| Compound | Space group | Functional | Result |
|---|---|---|---|
| La2ThS5 | Pnma | r²SCAN | average on-site harmonic force constant for lanthanum 105 N/m; average on-site harmonic force constant for thorium 192 N/m; average on-site harmonic force constant for sulfur 97 N/m |
| monoclinic InNa3O8P2 | C2/m, No. 12 | r²SCAN | formation energy per atom -2.38 eV per atom |